2H-SnS2 (P-3m1) was studied in r2SCAN+rVV10, where its theoretical band gap Eg of an isolated single layer equals 1.95 eV.
Within r2SCAN+D4, W4S9 (#160) is found to have a theoretical band gap Eg of an isolated single layer of 1.68 eV.